When aqueous [Hg(C3H3O4)(H2O)4]⁺ (distorted trigonal bipyramidal, singlet, ligand bound by 1 carboxyl O, protonated at carboxyl O; ligand, in any protonation state: malonate) is calculated with B3LYP-D4/C-PCM with no outer waters, the bond length from Hg to the ligand's carboxyl O is 2.189 Å, the shortest bond length from Hg to water is 2.356 Å and the longest bond length from Hg to water is 2.550 Å.